## BaRh2F12 (P-1), sheet, 2 layers
rVV10 results
calculated band gap: 0.00 eV

## Pb5SnTe6 (C2/m), (010) surface, 13.6 Å film
DFT (PBEsol) results
calculated band gap: 0.54 eV

## PtPdCu2, slab cut parallel to the (110) plane, approximately 8 Å thick, with Mg on the outermost Cu sites
HSEsol results
calculated band gap: 0.00 eV

## NbVO5 (P21/m), (010) surface, 3.7 Å film
HSE06 hybrid DFT results
calculated band gap: 3.90 eV

## Hf4ZrC5 (I4/m), (110) surface, 20.7 Å film
HSE06 hybrid DFT results
calculated band gap: 0.00 eV

## tetragonal Ba2AgO4 (0 0 1) surface (I4/mmm), 6.4 Å slab
r2SCAN meta-GGA results
calculated band gap: 0.00 eV

## PtAu (Cmmm), (100) surface, 9.7 Å film
HSEsol results
calculated band gap: 0.00 eV
experiment: bulk Au0.5Pt0.5 (alloy): band gap = 0 eV (metallic, no gap)

## trigonal BaCa2O3 (P-3m1)
HSE06 hybrid DFT results
calculated band gap: 3.91 eV

## Mg4Pt5Cu (P4/mmm), (110) surface, 8.3 Å film
HSE06 hybrid DFT results
calculated band gap: 0.00 eV

## monoclinic Zn3Cd5Hg2Se2Te8 (Pm)
r²SCAN0 results
calculated band gap: 1.68 eV

## RaO (Fm-3m), (110) surface, 22.1 Å film
r2SCAN meta-GGA results
calculated band gap: 1.56 eV

## orthorhombic Pt2Cu5Ge (Pbam)
HSEsol results
calculated band gap: 0.00 eV